Simulation summary

DD-RSH-CAM predicts that a neutral O-site vacancy (4-fold site) in trigonal CsFeMo2O8 in P-3 (supercell size: 36 atoms) (remark: not the ground state) has a calculated energy separation between the highest filled and lowest empty states of 2.498 eV and a max. atomic spin moment ms of 4.445 μB.
rVV10 gives Ge substituting for N in AgNCO in P21/m (1 in 8) a substitution energy E_sub of 2.17 eV.
OFR2 gives a sheet of trigonal As (arsenic) in P-3m1 (1L nanosheet) a calculated Eg^dir of 2.240 eV. Experiment gives bulk As (orthorhombic, Cmce) a band gap of 0.3 eV (approximate, electrical gap, conductivity vs temperature).
vdW-DF-C09 gives tetragonal Ga4SiGeTe2 in I-4 a volume of 26.6 A^3/atom.
PBEsol gives ZrTi3Ge2 in I4mm a N(E) within ~0.2 eV of EF of 0.925 states/eV per atom, an isotropic shear modulus μ (Hill approximation) of 62.75 GPa, a Hill Young's modulus EH of 163.0 GPa, an elastic stiffness c11 of 176.9 GPa, an elastic stiffness c12 of 131.2 GPa and an elastic stiffness c13 of 80.27 GPa.
r2SCAN predicts that Sb substituting for Bi (next to 6 Cu) in AuCu5Sn4Bi2 in P3m1 (1 in 6) has a N(E) within ~0.4 eV of EF of 0.383 states/eV per atom.
PBEsol+DMFT gives a neutral C vacancy in Ti2VCN2 in I4/mmm (30-atom cell) a long-time d-shell moment in the paramagnet (maximum over sites) of 0.380 μB and a largest instantaneous d-shell magnetic moment of 1.827 μB.
PBEsol predicts that Zn on the Al site (next to 6 Al, 2 Cu, 1 Mo and 3 W) in tetragonal W3MoCu2Al10 in P4/mmm (substituted fraction x = 1/20) has a N(E) within ~0.4 eV of EF of 0.201 states/eV per atom.